Simulation summary

According to HSE06-D3(BJ)//r2SCAN+rVV10, the etch step (*O)SiF3 + HF(g) + HF(g) → *OH + HF(g) + SiF4(g) (HF breaking the last Si-O back bond, with a second HF as the proton's relay; once the site has reacted with 2 HF) on α-cristobalite SiO2(101) with 4.9 single silanols per nm² (1.63 nm² cell) (remark: not checked against measurements) has a co-adsorption energy of both molecules before reaction (negative if bound) of -1.22 eV, a reaction energy (from the separated reactants to the separated products) of -0.03 eV, a reaction energy (from the separated reactants to the separated products, at the best site found) of -0.11 eV, a reaction energy (from the separated reactants to the adsorbed products, before desorption) of -0.86 eV and a desorption energy of both gaseous products of 0.83 eV.